First-principles data

rev-vdW-DF2 run on AlCl3F* → AlCl3* + F* step on the Al-terminated γ-TiAl(110) slab finished: d(Al–F) at the transition state for the bond being cleaved = 3.29 Å, modulus of the imaginary harmonic frequency of the transition structure on a rigid slab = 77 1/cm, q_ads(TS), net Bader charge = -2.22 e, ZPE difference between transition state and initial state = -0.02 eV
transition-state theory on rev-vdW-DF2//r²SCAN+rVV10 run on bare TiN(100), reaction [C4H9S]* + Ru(tmm)(CO)3 → [C4H9S]Ru(tmm)(CO)2* + CO (Ru(tmm)(CO)3 = tricarbonyl(trimethylenemethane)ruthenium) at a full inhibitor layer of butanethiol (bound by BuSH → C4H9S* + ½ H2; 5.6 per nm²), 1.78 nm² cell, gas at 10 Pa (remark: not checked against measurements; from a constrained structure, not a true saddle; its electronic state is in doubt; the final products' energy is unknown; the reference layer relaxed to a lower form; with estimated vibrations) finished: log10 of the site-normalised net rate (s⁻¹) at 150 °C, parallel reactions not considered = -62.9, log10 of the site-normalised net rate (s⁻¹) at 250 °C, parallel reactions not considered = -51.4, log10 of the site-normalised net rate (s⁻¹) at 350 °C, parallel reactions not considered = -43.5
r²SCAN on r²SCAN+rVV10 geometries run on clean Cu(111), reacted ZnCl2 (split into ClZn (on Cu) and Cl (on Cu)), surface coverage 1.14 nm⁻² (remark: other products may be lower) finished: work function after adsorption = 5.90 eV
rev-vdW-DF2//r²SCAN+rVV10 run on non-crystalline HfO2 with 6.7 surface OH groups per square nanometer, reaction O-H* + HfCp2Me2 → O-Hf(C5H5)2Me* + CH4 (HfCp2Me2 = bis(cyclopentadienyl)dimethylhafnium) at a full inhibitor layer of acetylacetone (enol) (bound by Hacac + OH* → C5H7O2* + H2O; 3.3 per nm²), lateral cell area: 1.19 nm² (remark: not checked against measurements; a surface atom is drawn up, over an unknown barrier; an unconfirmed saddle; one patch of a glass that a learned potential made) finished: transition-state energy relative to the separated reactants = 1.66 eV, transition-state energy relative to the adsorbed state = 2.22 eV, change in transition-state energy due to the inhibitor (inhibited − uninhibited, most favorable site on each) = 1.93 eV